## Al₂MgN₄Si [I-42m]
r²SCAN results
net magnetic moment μ: 0.00 Bohr magnetons per atom